According to r²SCAN, Ga4TaNb3O16 in No. 5 (-3.6% uniaxial strain along [001]) has an energy relative to the unstrained cell of 12.72 meV/atom and a uniaxial stress, positive in tension of -10.48 GPa.
According to DFT-LDA, Pd3Ag in No. 65 has a density of states within about 0.2 eV of the Fermi level of 1.150 states/eV per atom and a mean Fermi velocity of 3.296 10⁵ m/s.
According to MACE-MPA-0 (machine-learned potential), Ta3Fe2Cu in No. 123 has a lowest optical phonon at the zone centre (negative if imaginary) of 59.90 cm⁻¹.
At the Stillinger-Weber (force field) level, Cd2Hg2SeTe3 in No. 46 shows a bulk modulus of 45 GPa.